Simulation summary

In3GaS6 in R3 was studied in PBE+D3, where its computed band gap equals 0.2 eV.
Hg2SSe in P3m1 (-3% biaxial strain in the (0001) plane, other dimensions held) was studied in SevenNet-0 (machine-learned potential), where its lowest optical phonon frequency at Γ (imaginary shown as negative) equals 10.23 cm⁻¹.
Within Stillinger-Weber (force field), monoclinic Zn2CdTe3 in Cm (Cm-type order, 39% pairs of dissimilar atoms) is found to have a volume of 30 Å3/atom.
SbAl3P3As in Pmm2 was studied in PBE, where its ΔEf equals -0.3 eV atom⁻¹.
Fe2PtPd in Pmmm was studied in PBE, where its electronic DOS in a window of about ±0.4 eV centered on the Fermi energy equals 0.770 states/eV per atom, its spin polarization P close to the Fermi level equals -52.45 % and its max. atomic spin moment ms equals 2.964 Bohr magnetons.
Within MACE-MPA-0 (machine-learned potential), tetragonal ZrTi2SrO6 in P4/mmm (pressurized to 8 GPa) is found to have a volume of 11 Å3/atom.
Within MS2, tetragonal RuMo in P4/mmm (at the lattice parameters of NbRu) is found to have a computed band gap of 0.0 eV. As measured, unstrained Mo0.5Ru0.5 (alloy) has a band gap of 0 eV (a metal, no gap).
Within optB88-vdW, NbN in P63mc (remark: doubtful: it includes the strain energy of another functional's geometry) is found to have a ΔEf of -0.9 eV atom⁻¹. When NbN (phase not stated) is measured, the formation enthalpy is -56.2 kcal/mol (298 K).